{"compound": "In2Al2B3N7", "space_group": "Imm2", "method": "PBEsol", "static dielectric constant": 13.9}
{"compound": "Ruddlesden-Popper Ba4Zr3S10", "space_group": "I4/mmm", "method": "vdW-DF2", "remark": "doubtful: it includes the strain energy of another functional's geometry", "formation energy [eV per atom]": -2.11}
{"compound": "SmSF", "space_group": "P4/nmm", "method": "PBEsol", "magnetic moment [μB per atom]": 1.67}
{"compound": "Sc3CoCu2", "space_group": "P4/mmm", "method": "WC", "density of states within about 0.2 eV of the Fermi level [states/eV per atom]": 0.715, "spin polarisation near the Fermi level [%]": 0.00, "largest spin moment on one atom [μB]": 0.485}
{"compound": "Mg2LaNi9", "space_group": "R-3m", "method": "LDA (VWN)", "density of states within about 0.4 eV of the Fermi level [states/eV per atom]": 1.098}
{"compound": "wolframite-type indium vanadate", "space_group": "P2/c", "system": "(001) in-plane biaxial strain of +2.4%", "method": "r2SCAN", "electron effective mass [electron masses]": 2.01}
{"compound": "RuMo2SiN2", "space_group": "P4mm", "method": "PET-OMat-S (machine-learned potential)", "volume [Å³ per atom]": 11.5}
{"compound": "Cs3KRb2S6", "space_group": "Imm2", "method": "r2SCAN", "calculated smallest direct gap [eV]": 2.333}
{"compound": "CoGaGe", "space_group": "Pnma", "system": "(001) in-plane biaxial strain of -0.75%", "method": "r2SCAN", "volume [Å³ per atom]": 14.2}
{"compound": "ordered MgTiIrIn0.5Al0.5", "space_group": "P-4m2", "system": "(001) in-plane biaxial strain of -1%", "method": "MVS", "onset of strong absorption (10 per μm) [eV]": 1.604, "reflectance at 589 nm [%]": 56.87, "refractive index at 589 nm": 5.778, "extinction coefficient at 589 nm": 2.765, "refractive index at 193 nm": 1.544, "extinction coefficient at 193 nm": 2.378}
{"compound": "CuMoSe4", "space_group": "P-1", "system": "P-1 order with 67% unlike pairs", "method": "PBEsol", "formation energy [eV per atom]": -0.21}
{"compound": "MnVPt6Ni", "space_group": "Fmm2", "method": "r2SCAN", "remark": "doubtful", "density of states within about 0.2 eV of the Fermi level [states/eV per atom]": 0.735, "spin polarisation near the Fermi level [%]": -36.88, "largest spin moment on one atom [μB]": 3.892}